Simulation summary

Calculations on V<sub>11</sub>Pt (space group Immm) with PET-OMAD-S (machine-learned potential) yield a wavenumber of the lowest-lying optical phonon at the Brillouin zone centre (negative if imaginary) of 128.3 cm-1. With rVV10, we obtain for ZrNbTe<sub>4</sub> (space group C2/m) a wavenumber of the lowest-lying optical phonon at the Brillouin zone centre (negative if imaginary) of 72.31 cm-1. Calculations on CsPbAs (space group R3m) with PBEsol (remark: doubtful: it relaxed to a cell whose proportions differ from the given one's by over 8%) yield a wavenumber of the lowest-lying optical phonon at the Brillouin zone centre (negative if imaginary) of 58.61 cm-1. With PET-OMat-S (machine-learned potential), we obtain for Ni<sub>4</sub>AgS<sub>8</sub> (space group F-43m) a wavenumber of the lowest-lying optical phonon at the Brillouin zone centre (negative if imaginary) of 89.66 cm-1. With PBEsol, we obtain for Pt3Ni4 (space group R3m) a wavenumber of the lowest-lying optical phonon at the Brillouin zone centre (negative if imaginary) of 43.58 cm-1. With r2SCAN, we obtain for CoPt5Cu4 (space group P4/mmm) a wavenumber of the lowest-lying optical phonon at the Brillouin zone centre (negative if imaginary) of 42.48 cm-1. Calculations on TiMo<sub>2</sub>Al (space group F-43m) with EAM (force field) yield a wavenumber of the lowest-lying optical phonon at the Brillouin zone centre (negative if imaginary) of 170.5 cm-1. With PET-OMat-S (machine-learned potential), we obtain for La<sub>6</sub>Co<sub>2</sub>Ni (space group P-31m) a wavenumber of the lowest-lying optical phonon at the Brillouin zone centre (negative if imaginary) of 42.45 cm-1. With PET-OMAD-S+D3(BJ) (machine-learned potential), we obtain for VSe<sub>2</sub>H (space group R3m) a wavenumber of the lowest-lying optical phonon at the Brillouin zone centre (negative if imaginary) of 150.3 cm-1. Calculations on Rb<sub>2</sub>LiAs (space group Cmcm) with PBEsol yield a wavenumber of the lowest-lying optical phonon at the Brillouin zone centre (negative if imaginary) of 46.84 cm-1. Calculations on HfZr<sub>4</sub>Ag (space group P4/mmm) with PBEsol yield a wavenumber of the lowest-lying optical phonon at the Brillouin zone centre (negative if imaginary) of 56.66 cm-1. With PBEsol, we obtain for CaCuBi (space group Pnma) a wavenumber of the lowest-lying optical phonon at the Brillouin zone centre (negative if imaginary) of 41.59 cm-1. With PBEsol, we obtain for Ta<sub>2</sub>IrAl<sub>3</sub> (space group P6<sub>3</sub>/mmc) a wavenumber of the lowest-lying optical phonon at the Brillouin zone centre (negative if imaginary) of 54.78 cm-1. Calculations on YZrZn<sub>2</sub> (space group P4/mmm) with MACE-MPA-0 (machine-learned potential) yield a wavenumber of the lowest-lying optical phonon at the Brillouin zone centre (negative if imaginary) of 95.03 cm-1. With EAM (force field), we obtain for TiTa<sub>8</sub> (space group I4/mmm) a wavenumber of the lowest-lying optical phonon at the Brillouin zone centre (negative if imaginary) of 64.96 cm-1. Calculations on Zr<sub>2</sub>MoB<sub>6</sub> (space group P6/mmm) with PBEsol yield a wavenumber of the lowest-lying optical phonon at the Brillouin zone centre (negative if imaginary) of 205.1 cm-1. With PET-MAD-S 1.6 (machine-learned potential), we obtain for Ti<sub>8</sub>Ta<sub>6</sub>Al (space group R-3) a wavenumber of the lowest-lying optical phonon at the Brillouin zone centre (negative if imaginary) of 59.48 cm-1. Calculations on Rh<sub>5</sub>NiIn<sub>6</sub> (space group P2/m) with PBEsol yield a wavenumber of the lowest-lying optical phonon at the Brillouin zone centre (negative if imaginary) of 55.69 cm-1. With PBEsol, we obtain for Y5Au4Al (space group P4/mmm) a wavenumber of the lowest-lying optical phonon at the Brillouin zone centre (negative if imaginary) of 34.25 cm-1. With PBEsol, we obtain for PdAuAg<sub>4</sub> (space group C2/m) a wavenumber of the lowest-lying optical phonon at the Brillouin zone centre (negative if imaginary) of 90.37 cm-1. With PBEsol, we obtain for Y3Rh2Ag (space group P4/mmm) a wavenumber of the lowest-lying optical phonon at the Brillouin zone centre (negative if imaginary) of 59.58 cm-1. Calculations on Hf4MoPd3 (space group P4/mmm) with PBEsol yield a wavenumber of the lowest-lying optical phonon at the Brillouin zone centre (negative if imaginary) of 47.83 cm-1. With r2SCAN, we obtain for La<sub>2</sub>PdNiCu (space group P2<sub>1</sub>/m) a wavenumber of the lowest-lying optical phonon at the Brillouin zone centre (negative if imaginary) of 38.42 cm-1. Calculations on ScPtAg (space group P4/nmm) with PET-MAD-S 1.6 (machine-learned potential) yield a wavenumber of the lowest-lying optical phonon at the Brillouin zone centre (negative if imaginary) of 46.01 cm-1.